Computed values

When a single Ta adatom on monolayer MoTe2 is calculated with DFT (PBEsol) (remark: the same calculation in r2SCAN+rVV10 missed its lab check on barriers; a closer site of lower spin may have been missed; the adatom is metastable, as it's lower once it enters or rearranges the surface; it may sink or react before it hops), the hopping diffusion barrier in the easiest direction is 0.680 eV. We ran RPBE on a single Co adatom on two layers of pseudomorphic Ti on Ta(110) (remark: not checked against measurements; functionals disagree on its spin; the added element's arrangement is assumed) and found that its hopping diffusion barrier in the easiest direction is 0.269 eV and its barrier for exchange with a surface atom is 0.782 eV.